Simulation summary

Task: estimate the PBEsol+DMFT result for CoPtSi(110) (space group F-43m) (9.6 Å film).
Answer: long-time d-shell moment in the paramagnet (maximum over sites) 0.935 Bohr magnetons, largest instantaneous d-shell magnetic moment 1.543 Bohr magnetons and quasiparticle mass renormalisation 2.640

Q: What does PBEsol+DMFT give for a sheet of CuF3 (space group C2/m) (1 layer)?
A: The long-time d-shell moment in the paramagnet (maximum over sites) is 1.797 Bohr magnetons and the largest instantaneous d-shell magnetic moment is 1.845 Bohr magnetons.

Task: estimate the PBEsol+DMFT result for Br4PdTl2 (space group P4/mmm).
Answer: long-time d-shell moment in the paramagnet (maximum over sites) 0.000 Bohr magnetons and largest instantaneous d-shell magnetic moment 0.798 Bohr magnetons

Q: What does PBEsol+DMFT give for an Au-on-vanadium substitution (site 1 of 3) in S8V5 (space group C2/m) (1 in 10)?
A: The long-time d-shell moment in the paramagnet (maximum over sites) is 1.900 Bohr magnetons and the largest instantaneous d-shell magnetic moment is 2.370 Bohr magnetons.

Q: What does PBEsol+DMFT give for Nb2Mo2O9N (space group Imma) (far pair)?
A: The long-time d-shell moment in the paramagnet (maximum over sites) is 0.066 Bohr magnetons and the largest instantaneous d-shell magnetic moment is 1.422 Bohr magnetons.

Task: estimate the PBEsol+DMFT result for neutral antisite Ir on the Ni sublattice (next to 1 Ir and 11 Ni) in IrNi8 (space group I4/mmm) (27-atom cell).
Answer: long-time d-shell moment in the paramagnet (maximum over sites) 0.303 Bohr magnetons and largest instantaneous d-shell magnetic moment 1.052 Bohr magnetons

Q: What does PBEsol+DMFT give for NbO4Ru (space group I41md)?
A: The long-time d-shell moment in the paramagnet (maximum over sites) is 0.711 Bohr magnetons and the largest instantaneous d-shell magnetic moment is 1.455 Bohr magnetons.

Q: What does PBEsol+DMFT give for a Pd-on-Al substitution in τ-AlMn (space group P4/mmm) (1 in 16)?
A: The long-time d-shell moment in the paramagnet (maximum over sites) is 2.725 Bohr magnetons and the largest instantaneous d-shell magnetic moment is 3.078 Bohr magnetons.

Q: What does PBEsol+DMFT give for V (space group Im-3m)?
A: The long-time d-shell moment in the paramagnet (maximum over sites) is 0.347 Bohr magnetons and the largest instantaneous d-shell magnetic moment is 1.930 Bohr magnetons.

Task: estimate the PBEsol+DMFT result for CrMoNa2O4 (space group P2/m).
Answer: long-time d-shell moment in the paramagnet (maximum over sites) 2.886 Bohr magnetons and largest instantaneous d-shell magnetic moment 3.024 Bohr magnetons

Task: estimate the PBEsol+DMFT result for Cr2LaP2(101) (space group I4/mmm) (10.7 Å film).
Answer: long-time d-shell moment in the paramagnet (maximum over sites) 3.320 Bohr magnetons and largest instantaneous d-shell magnetic moment 3.593 Bohr magnetons

Task: estimate the PBEsol+DMFT result for CsMnBr3 (space group P63/mmc) (remark: not the ground state).
Answer: long-time d-shell moment in the paramagnet (maximum over sites) 4.866 Bohr magnetons and largest instantaneous d-shell magnetic moment 4.880 Bohr magnetons

Task: estimate the PBEsol+DMFT result for FeIr2Pt(100) (space group I-4m2) (5.7 Å film).
Answer: long-time d-shell moment in the paramagnet (maximum over sites) 2.708 Bohr magnetons and largest instantaneous d-shell magnetic moment 2.892 Bohr magnetons

Q: What does PBEsol+DMFT give for NaLuRuH6 (space group F-43m)?
A: The long-time d-shell moment in the paramagnet (maximum over sites) is 0.004 Bohr magnetons and the largest instantaneous d-shell magnetic moment is 1.280 Bohr magnetons.

Q: What does PBEsol+DMFT give for a vanadium-on-Mn substitution in Ga5Mn2 (space group P4/mbm) (1 in 12)?
A: The long-time d-shell moment in the paramagnet (maximum over sites) is 2.257 Bohr magnetons and the largest instantaneous d-shell magnetic moment is 2.777 Bohr magnetons.

Q: What does PBEsol+DMFT give for a Mn-on-Co substitution in CoRb2Se2 (space group Ibam) (1 in 6) (remark: not the ground state)?
A: The long-time d-shell moment in the paramagnet (maximum over sites) is 4.765 Bohr magnetons and the largest instantaneous d-shell magnetic moment is 4.789 Bohr magnetons.